Within r²SCAN-D4/SMD//B3LYP-D4, H2SO4-mediated In–O bond scission in the In2O3 model cluster In(OH)2(H2O)-OIn(OH)2(H2O) in water (3 further explicit waters, etchant at 1 mol/L, its parts already together, a path on which the metal first binds the new group) (remark: this method missed its lab check; the metal has fewer neighbors than in many solids, so may react far more easily than its film; the metal may hold too few waters; ωB97M-V's barriers on metals are below measured ones; forms with a further bridge, which can be much lower, were left out) is found to have a Gibbs energy barrier at 25 °C (largest rise from the reactants or any minimum reached first) of 54.4 kJ/mol and a log10 of the Eyring rate per bond in s⁻¹ (25 °C, 1 mol/L of preassociated etchant) of 3.3. Within PBEsol ΔSCF on r²SCAN+rVV10 geometries, an O atom (in Cl3HOW; bonded to H and W) of the adsorbed product of the step O-WCl4* + H2O → O-WCl3(OH)* + HCl (earlier: WCl5 binds at O-H and loses Cl as HCl) on α-cristobalite SiO2(101) surface with 4.9 single silanol groups per nm² (coverage 0.61 per nm²) (remark: its lab check passed, but had no case like this; the product may have lower forms; less sure, as electrons probably drifted into a level that the hole pulls down) is found to have a core-level O 1s binding energy (from the vacuum level of the adsorbate-free surface, calibrated to one measured line) of 538.02 eV and a core-level O 1s binding-energy shift (relative to the substrate's own line) of 0.08 eV. the gas-phase reaction ZrCp(NMe2)3 + NH3 → Zr(NH2)(NMe2)3 + CpH was studied in transition-state theory on PBE0-D3(BJ) (remark: not checked against measurements; the barrier from the reactants' complex may be much higher), where its log10 of the rate per molecule in s⁻¹ under 100 Pa of the co-reactant (200 °C) equals -10.1, its log10 of the rate per molecule in s⁻¹ under 100 Pa of the co-reactant (300 °C) equals -7.9 and its log10 of the rate per molecule in s⁻¹ under 100 Pa of the co-reactant (400 °C) equals -6.4. An ordered monolayer of the alkyne C6H10 (Si-H* + R-C≡CH → Si-CH=CHR*, R = butyl) on H–Si(111) (one H on each surface Si) was studied in rev-vdW-DF2 (remark: not checked against measurements; a small difference, which magnifies errors), where its reaction energy per added molecule (on going from 3.13 to 3.91 per nm², negative if favourable) equals -2.5 eV and its reaction energy per added molecule (on going from 3.91 to 5.21 per nm², negative if favourable) equals -1.3 eV. Within ωB97M(2)//PBE0-D3(BJ), the gas-phase reaction BCl2(NC4H8) → BCl2 + NC4H8 (NC4H8: pyrrolidino) (remark: not checked against measurements) is found to have a bond dissociation enthalpy at 298 K of 533.8 kJ/mol. Within r²SCAN with a full core hole, an O atom (neighbours Ga at 1.88 Å (which has 4 O), Zn at 2.00 Å (4 O), Zn at 2.01 Å (4 O), Zn at 2.18 Å (4 O)) in amorphous 5:1:6 indium-gallium-zinc oxide (defect-free, quenched sample 1, 1 eV broadening, energy scale calibrated to ZnO's measured peak) (remark: such values missed their lab check; a learned potential made the glass) is found to have an onset of the O K-edge absorption (where the cross-section reaches 0.25 Mb) of 532.63 eV, a centroid of the O K-edge absorption (over 528 to 548 eV) of 538.53 eV, a peak energy of the O K-edge absorption (1st of 3 peaks) of 534.6 eV, a peak energy of the O K-edge absorption (2nd of 3 peaks) of 537.0 eV and a peak energy of the O K-edge absorption (3rd of 3 peaks) of 546.8 eV. the gas-phase reaction NiI2 + H2 → NiHI + HI was studied in ωB97M(2)//PBE0-D3(BJ) (remark: not checked against measurements), where its reaction enthalpy at 298 K equals 165.7 kJ/mol. HfIrSn (P-62m, hexagonal) (r2SCAN structure) was studied in LAK + Boltzmann transport with a constant relaxation time (remark: the same calculation in r2SCAN missed its lab check on Hall coefficients for a constant mean free path; so anisotropic that a polycrystal's value can lie far from the mean; numerically unsure, as it hardly conducts in one direction), where its ordinary weak-field Hall coefficient at 295 K (negative if electron-like) (field along a) equals 9.99 ×10⁻¹⁰ m³/C, its ordinary weak-field Hall coefficient at 295 K (negative if electron-like) (field along c) equals -2.92 ×10⁻¹⁰ m³/C and its ordinary weak-field Hall coefficient at 295 K (negative if electron-like) (averaged over directions) equals 5.69 ×10⁻¹⁰ m³/C. Within HSE06 on r²SCAN geometries, interstitial H (charge 0; as H on metal; nearest metals Zn at 1.8 Å, Zn at 2.4 Å, Zn at 2.4 Å, Zn at 2.7 Å and Zn at 3.1 Å) in amorphous 1:1:2 indium-gallium-zinc oxide (remark: not checked against measurements; a learned potential made the glass; this form is never the stable one in HSE06) is found to have a standard deviation of the whole ESR pattern from In, Ga and H hyperfine splittings of 18.8 mT, a standard deviation of the whole ESR pattern from In, Ga and H hyperfine splittings (without the nucleus that adds most) of 3.4 mT and a participation ratio of the spin (as a share of a cell of about 160 atoms) of 0.030. Within HSE06 hybrid DFT, the Re_W defect in freestanding single-layer 2H-WSe2 at +4% biaxial strain (remark: depends on the cell's size; such values missed their lab check) is found to have a transition level above valence band (+1/0) of 0.90 eV, a transition level below conduction band (+1/0) of 0.59 eV, a transition level relative to the vacuum level (+1/0) of -4.69 eV, a transition level above valence band (0/-1) of 1.63 eV, a transition level below conduction band (0/-1) of -0.15 eV and a transition level relative to the vacuum level (0/-1) of -3.96 eV. bare hexagonal La2O3(0001) was studied in HSE06//r²SCAN+rVV10 (remark: a thin slab's edges, which may be those of its other face), where its valence band maximum relative to the vacuum level equals -6.36 eV. Within ωB97M-V//ωB97X-D3(BJ), the gas-phase ion-pair formation e⁻ + Zn(OSiMe3)2 → Zn(OSiMe3)⁺ (rearranged) + OSiMe3⁻ + e⁻ (remark: not checked against measurements) is found to have a thermochemical threshold energy at 0 K of 7.54 eV. Within HSE06-D3(BJ)//r²SCAN+rVV10, the reaction NH3(g) + CH3* → NH2* + CH4(g) (exchange with a surface group; the molecule's H atom bonds to the surface group's C atom, and the rest of the molecule stays on the surface) at a surface Ga atom on otherwise unpassivated GaN(11-20) surface (a neighbouring N bears H, 1.14 nm² cell) (remark: not checked against measurements; the products lie above the transition state; the saddle covers only part of the step) is found to have an activation barrier (from the adsorbed state) of 1.87 eV, a transition-state energy (relative to the separated reactants) of 0.09 eV and an overall barrier (largest rise from any state to a later one, desorption included) of 2.09 eV. Within PBEsol ΔSCF on HSE06 geometries, an In atom (bonded to 4 P at 2.54 to 2.55 Å; 6.5 Å into the InP from the interface) in a stack of HfO2 film on the In-terminated InP(001) substrate (remark: atoms' shifts narrowly missed their lab check; one small model of the interface) is found to have a core-level In 3d binding-energy shift (relative to the mean line inside the InP) of 0.00 eV, an initial-state part of the In 3d shift (relative to the mean line inside the InP) of 0.00 eV and a final-state (screening) part of the In 3d shift (relative to the mean line inside the InP) of 0.00 eV. Within HSE06 hybrid DFT, substitutional fluorine on the oxygen site neighboring substitutional aluminum on the hafnium site (FO–AlHf) in m-hafnium oxide (charge +1, spin 1/2, on the O site with 3 Hf at a mean 2.08 Å, about C1 symmetry, nucleus: O with 3 Hf at 2.05 to 2.15 Å, 2.67 Å from the atom with the most spin) (remark: a lower, rearranged state exists) is found to have an isotropic ¹⁷O hyperfine coupling a of -9.82 MHz, an axial ¹⁷O hyperfine coupling b (A∥ = a + 2b) of -11.2 MHz, a net spin on the atom (in its Voronoi cell) of 0.064 electrons, a net s spin on the atom (in its PAW sphere) of 0.002 electrons and a net p spin on the atom (in its PAW sphere) of 0.057 electrons. the reaction IrF6(g) + 6 AlCl3(g) + 3 H2(g) → Ir(s) + 6 AlCl2F(g) + 6 HCl(g) was studied in rev-vdW-DF2 (remark: this method missed its lab check, putting depositions too far uphill), where its electronic reaction energy equals -7.45 eV, its reaction free energy with each gas at 1 bar (200 °C) equals -9.26 eV, its reaction free energy with each gas at 1 bar (300 °C) equals -9.63 eV and its reaction free energy with each gas at 1 bar (400 °C) equals -10.01 eV.